crystal; symmetry; system; theory; remark; result
monoclinic HfO2; P21/c; Cu on Hf's site, net spin 1 μB at charge -2 and 0 μB at charge -3; HISS; such values missed their lab check; "Franck–Condon shift dFC in charge state -2, from the geometry of charge state -3 1.18 eV; mean number of phonons emitted (Huang–Rhys factor) on relaxing in charge state -2 from the charge -3 geometry 27; effective harmonic phonon energy of the q = -2 potential energy curve in the -2/-3 configuration coordinate diagram 37 meV; Franck–Condon shift dFC in charge state -3, from the geometry of charge state -2 1.22 eV; mean number of phonons emitted (Huang–Rhys factor) on relaxing in charge state -3 from the charge -2 geometry 31; effective harmonic phonon energy of the q = -3 potential energy curve in the -2/-3 configuration coordinate diagram 34 meV"
β-Si₃N₄; -; Sn-for-Si substitution, spin-polarized, total moment 0 μB at charge state 0 and 1 μB at charge state -1; r²SCAN; "one charge is never the lowest (negative U); from an extrapolated curve; such values missed their lab check"; "Franck–Condon shift dFC in charge state -1, from the geometry of charge state 0 1.43 eV; mean number of phonons emitted (Huang–Rhys factor) on relaxing in charge state -1 from the charge 0 geometry 52"